Crystal  Space group  Case  Theory  Result
orthorhombic Pb6Ir3Eu  Cmcm, #63  -  PBE+U  largest on-site spin moment 6.770 μ_B
orthorhombic CeLa3O4  Amm2, #38  at 15 GPa  DFT (r2SCAN)  largest on-site spin moment 0.865 μ_B
orthorhombic Zn2CoO3  Cmc2_1, #36  FM ordering  DFT-PBEsol  largest on-site spin moment 2.393 μ_B
monoclinic MoWCo2O8  P2, #3  -  DFT-PBE  largest on-site spin moment 2.551 μ_B
monoclinic MnCd2Te3  Cm, #8  -  PBEsol+U  largest on-site spin moment 4.487 μ_B
Mo3VTe8  P-6m2  -1.5% biaxial strain in the (0001) plane  DFT (LDA)  largest on-site spin moment 0.753 μ_B
tetragonal MnNa2F4  I4/mmm, #139  -  hybrid DFT (HSE06)  largest on-site spin moment 4.595 μ_B
orthorhombic Ni4LuSrO7  Cmc2_1, #36  -  DFT (r2SCAN)  largest on-site spin moment 1.820 μ_B
tetragonal NbVO4  I4_1md, #109  alternating spin-up and spin-down (001) planes  DFT-PBEsol  largest on-site spin moment 1.410 μ_B; energy relative to the ferromagnetically initialized configuration 110.1 meV per V atom
tetragonal CuAgCeGe2  I-4m2, #119  biaxially strained by -0.5% in the (001) plane  DFT-PBE  largest on-site spin moment 0.653 μ_B; E_strain 0.366 meV/atom; mean biaxial stress (tension positive) -0.656 GPa
trigonal Gd3LaO6  P3m1, #156  -  DFT-PBE  largest on-site spin moment 6.790 μ_B
trigonal NiZn2O3  P-3m1, #164  biaxially strained by -2% in the (0001) plane  DFT-PBE  largest on-site spin moment 1.530 μ_B; E_strain 7.193 meV/atom; mean biaxial stress (tension positive) -5.940 GPa
rhombohedral Ti2NiCoCa6O12  R32, #155  -  DFT-PBE  largest on-site spin moment 2.468 μ_B
stranskiite (Zn2CuAs2O8)  -  biaxially strained by +2.25% in the (010) plane  PBE+U  largest on-site spin moment 0.693 μ_B
orthorhombic CoCrZr  Amm2, #38  -  DFT-PBE  largest on-site spin moment 0.450 μ_B
tetragonal Ga10Pt3Gd2  P4/mbm, #127  -  PBE+U  largest on-site spin moment 6.940 μ_B